First-principles data

r2SCAN+rVV10 run on bare W(110), gain peak (mostly the C-O stretch of CO bonded to Mo; the lower in wavenumber of 2 such) in the infrared difference spectrum (after less before, reacting groups only, field normal to the surface, 20 cm-1 line width) of the step Mo(CO)6 → Mo(CO)5* + CO*, 1.1 nm² cell (remark: not checked against measurements; the product may have lower forms) finished: IR intensity gain per cell, expressed as a single line of equal peak height = 44 km/mol
rev-vdW-DF2 run on HCl adsorbed on Si-terminated NiSi2(111) precovered with 7.8 H per nm², 1.15 nm² of surface per periodic cell finished: net atoms-in-molecules (AIM) charge of the adsorbate = -0.03 e, adsorption-induced work function change = 0.32 eV, top harmonic vibrational frequency of the adsorbed species = 2700 1/cm
HSE06 run on Si vacancy near the interface of nitrided SiO2 on Si0.75Ge0.25(110) strained to Si, 8.5 Å deep in Si0.75Ge0.25 from interface 1, site coordinated by 3 Ge and 1 Si (remark: one site in one model) finished: integrated spin density in charge state -3 = 1 μB, min. Si-Ge distance across vacancy (charge state -3) = 3.11 Å, largest Hirshfeld-projected spin on any one atom, an Si atom, charge state -3 = 0.30 μB
rev-vdW-DF2 run on Cl-precovered Ir(111) (7.8 Cl per nm²) with adsorbed CH3, 1.03 nm² of surface per periodic cell (remark: the layer rearranges into a higher form than its reference, and a lower one may exist; the search may have missed a lower arrangement of the layer) finished: net atoms-in-molecules (AIM) charge of the adsorbate = -0.05 e, adsorption-induced work function change = -0.13 eV, top harmonic vibrational frequency of the adsorbed species = 3060 1/cm
r2SCAN+rVV10 run on β-Si3N4(0001) terminated with 6.0 NH2 and 6.0 NH groups per nm², reaction N-H* + Ti(C5Me5)(OMe)3 → N-Ti(C5Me5)(OMe)2* + MeOH (first ligand exchange), calculated in a cell of 1.50 square nanometers finished: change in slab dipole per cell along the outward normal from before to after the step, once any volatile product has left = 0.20 e Å
LDA run on Sn-doped polar orthorhombic Hf0.5Zr0.5O2 (Pca2₁) with Sn on 6.25% of cation sites, biaxially strained (-2%) (001) film, single Hf15Zr15Sn2O64 SQS, coherent polarization reversal, O-crossing path through Pbcm (cation planes traversed) (remark: not checked against measurements) finished: ΔE(reversed − initial), same dopant site occupancy = 0.5 meV per formula unit, spontaneous polarization Ps (half the switched charge along c) = 67.3 μC cm⁻²
HSE06 run on regular Si-Si bond with an added F atom near the SiO2/relaxed Si0.5Ge0.5(001) interface, depth in Si0.5Ge0.5 = 0.7 Å, relative to interface 2 (remark: one site in one model; this method missed its lab check) finished: isotropic Si-29 hyperfine coupling constant of the atom with the largest spin density, charge state 0 = -433.5 MHz
harmonic transition-state theory on RPBE//rev-vdW-DF2 run on dissociation of Mo(CH2CHCHCH2)3* into Mo(CH2CHCHCH2)2* and CH2CHCHCH2* on the Mo(110) surface precovered with CH2CHCHCH2 at 1.7 nm⁻², 1.75 nm² of surface per periodic cell (remark: the barrier may be far too high, as the path may not begin at the reactant's lowest pose; a lower path, on which other bonds change too, may exist; only an estimate, as no saddle converged; may be too fast, as any rise to the separated fragments isn't counted) finished: log10(k1/s⁻¹), forward step, T = 200 °C = -3.2, log10(k1/s⁻¹), forward step, T = 300 °C = -0.2, log10(k1/s⁻¹), forward step, T = 400 °C = 1.9
r2SCAN+rVV10 run on Ti/C co-substituted wurtzite AlN (8.33% of cation sites Ti, 8.33% of anion sites C), zero pressure, single Al44Ti4C4N44 SQS realization, lowest switching path found with all atoms free to move independently, 48 f.u. (remark: not checked against measurements) finished: transition-state energy for polarization switching, relative to the initial polar state = 84.1 meV per formula unit
RPBE at r2SCAN's lattice run on B4 zinc oxide, Na–In defect pair (Na_Zn–In_Zn), charge 0, Cs symmetry, local vibrational mode: the only one, in a phonon gap (remark: its lab check passed, but had no case like this) finished: ν_harm = 281 1/cm
r2SCAN on HSE06 geometries run on α-germanium, substitutional W (W_Ge), at the measured lattice, charge -1, spin 1/2, about D2d symmetry finished: N↑ − N↓ summed over all Ge atoms = 0.15 electrons, N↑ − N↓ summed over all W atoms = 0.85 electrons
r2SCAN-D4/SMD//B3LYP-D4 run on the aqueous reaction C2H8O2Si2 (SMILES C[Si]1(C)O[SiH2]O1) + HF → SiF(CH3)2(OSiH2OH), undissociated molecules at 1 mol/L in pure water, no explicit solvent (remark: checked against only a few measurements; the continuum hydrates HF too weakly) finished: reaction free energy at 25 °C = -124.0 kJ/mol
ωB97M-V without VV10//ωB97X-D3(BJ) run on gaseous YCl3(PMe3), name: trichloro(trimethylphosphine)yttrium finished: magnitude of the dipole moment = 5.16 D
r2SCAN ΔSCF on r2SCAN+rVV10 geometries run on surface-hydroxylated m-ZrO2(-111) (4.5 OH_br/nm²), C atom (bonded to H and 2 C; one of 3 alike) of intact adsorbed pyridine, surface coverage 0.75 nm⁻² (remark: not checked against measurements) finished: shift in C 1s binding energy relative to C with H and 2 C neighbours in gas-phase pyridine, averaged over 3 such atoms = -0.45 eV, initial-state part of the C 1s shift (relative to C bonded to H and 2 C in gaseous pyridine, a mean over 3 such atoms) = 0.64 eV, final-state (screening) part of the C 1s shift (relative to C bonded to H and 2 C in gaseous pyridine, a mean over 3 such atoms) = -1.09 eV
r2SCAN on HSE06 geometries run on cubic yttrium oxide (No. 206), N–Ca defect pair (N_O–Ca_Y), charge -1, spin 1/2, on the Y site with 6 O at a mean 2.28 Å, about C1 symmetry, nucleus: O with 4 Y at 2.26 to 2.31 Å, 3.0 Å from the atom with the most spin (remark: the sign means little, as η is near 1) finished: nuclear quadrupole coupling constant of ¹⁷O = 0.67 MHz
HSE06 run on alpha-gallium nitride, In–Fe defect pair (In_Ga–Fe_Ga), charge 0, spin 5/2, about Cs symmetry, nucleus: Ga with 4 N at 1.94 to 1.95 Å, 3.15 Å from the atom with the most spin, mean of 2 alike (remark: the isotropic part lacks core polarization) finished: isotropic hf interaction constant a of ⁶⁹Ga = 6.36 MHz, b(⁶⁹Ga) (axial hf term, A∥ = a + 2b) = 0.95 MHz
rev-vdW-DF2 run on a-SiO2 surface at a coverage of 4.1 OH/nm², band of the Si-O stretch of OH bonded to Hf and Si (mixed with the torsion of OH bonded to Si; 2 modes per cell) at the reacting site before the step O-H* + O-Hf(OH)3* → (O)2Hf(OH)2* + H2O (earlier: HfCl4 binds at O-H and loses Cl as HCl, then H2O replaces the grafted group's Cl with OH, releasing HCl (three times)), cell covering 1.5 square nanometres (remark: one small patch, and a learned potential made the glass) finished: d_avg of the bonds involved in the stretching mode = 1.655 Å
one-shot HSE06 on r2SCAN+rVV10 orbitals and geometries run on free-standing ZrO2 slab (parent phase: monoclinic P21/c, orientation: (-111), cation layers: 6), 1 substitutional Ca (surface-layer Zr site) and 1 V_O per 44 Å² supercell, clean slab (remark: the same calculation in r2SCAN+rVV10 missed its lab check) finished: segregation energy of Ca from the film's middle, negative if favorable = -1.981 eV per Ca
r2SCAN on r2SCAN+rVV10 geometries run on hydroxylated β-Ga2O3(010) at a terminal OH coverage of 5.8 nm⁻² and a bridging OH coverage of 5.8 nm⁻², adsorbed product of the step OH* + EtOH → OEt* + H2O, surface coverage 0.73 nm⁻² (remark: the product may have lower forms) finished: adsorbate-induced vacuum level shift relative to the adsorbate-free surface = -0.15 eV
HSE06 run on tetragonal (P42/nmc) Hf0.5Zr0.5O2:Al,H with Al at a cation-site fraction of 3.12% and H at an anion-site fraction of 1.56%, 0 GPa, Zr16Hf15AlO63H quasirandom supercell, single configuration (remark: not checked against measurements; the tetragonal cell is distorted, and is tetragonal only on average) finished: smallest of the three pseudocubic lattice parameters = 5.067 Å, bpc (apc ≤ bpc ≤ cpc) = 5.082 Å, longest pseudocubic lattice parameter = 5.216 Å
ωB97M-V//r2SCAN+rVV10 run on LaCl3(10-10), reaction La* + PF3(g) → La(PF3)* at a top La atom (originally bonded to 8 Cl), 1.96 nm² cell (remark: not checked against measurements) finished: reaction energy ΔE for taking up the ligand = -0.50 eV
LAK on r2SCAN geometries run on amorphous In-Zn mixed oxide with a molar In-to-Zn ratio of 1:3, O atom (neighbours Zn at 2.00 Å (which has 4 O), Zn at 2.02 Å (4 O), In at 2.20 Å (5 O), Zn at 2.20 Å (5 O); 3.04 Å from the defect) at an O vacancy holding one H (charge 0; as H on metal; the missing O was bonded to 1 In and 3 Zn; nearest metals Zn at 1.6 Å, In at 2.1 Å, Zn at 2.1 Å, Zn at 2.1 Å and Zn at 3.1 Å) (remark: not checked against measurements; a learned potential made the glass; it may ionize in a larger cell; this form is never the stable one in HSE06) finished: ¹⁷O a_iso = -51.8 MHz, smallest-magnitude ¹⁷O A-tensor principal component = -40.4 MHz, principal ¹⁷O HFCC (middle in magnitude) = -40.8 MHz, oxygen-17 principal hyperfine parameter A of largest magnitude = -74.4 MHz
GGA-PBEsol run on amorphous InGaZnO4 with 6.9 OH per nm², band of the O-H stretch of weakly hydrogen-bonded OH bonded to Ga and In (one mode per cell) at the reacting site after the step O-H* + O-Si(SiCl3)Cl2* → (O)2Si(SiCl3)Cl* + HCl (earlier: Si2Cl6 binds at O-H and loses Cl as HCl; SiCl3 = trichlorosilyl), 1.2 nm² cell (remark: one small patch, and a learned potential made the glass; another conformer than in r2SCAN+rVV10; the product may have lower forms) finished: d_avg of the bonds involved in the stretching mode = 0.977 Å
r²SCAN run on amorphous oxide with a metal composition of In:Ga:Zn = 3:2:1, O atom (bonded to 2 In and 1 Ga; 3.06 Å from the defect) at interstitial H (charge -1; as H on metal; nearest metals In at 1.8 Å, Ga at 2.4 Å, Ga at 2.9 Å, In at 2.9 Å and Zn at 3.0 Å) (remark: such values missed their lab check; a learned potential made the glass; usually not the lowest form at this charge) finished: ¹⁷O quadrupolar coupling constant C_Q = 4.73 MHz, asymmetry ηQ of the quadrupole coupling tensor = 0.37